Q: What does a learned potential, on a structure that the potential relaxed and DFT didn't give for Li2CaC2O6 in R-3?
A: The volume after relaxation with a machine-learning interatomic potential instead of DFT is 10.55 A^3/atom, the MLFF formation energy E$_{form}$ of the MLFF-optimised structure without DFT re-optimisation is -2.274 eV per atom and the ΔE$_{MLIP}$ vs. competing phases (MLIP-relaxed, not DFT-relaxed) is 40 meV per atom.

Task: estimate the HSEsol result for ordered InI$_{0.5}$Br$_{0.5}$ in Amm2, No. 38.
Answer: ΔE$_f$ -0.58 eV per atom